As measured, V2O5 (Pmmn) has an electronic permittivity of 4 and a refractive index of 2.42. Calculations on alpha-vanadium pentoxide with PBE+U+D3(BJ)-ATM yield a lowest optical phonon at the zone centre (negative if imaginary) of 65.65 cm⁻¹, a mean electronic relative permittivity of 5.027 and a long-wavelength refractive index (mean over directions) of 2.242.
With rSCAN, we obtain for Al5P2As3 (No. 44) (using the Ga5P2As3 cell parameters) (remark: doubtful) an electron effective mass of 0.32 electron masses.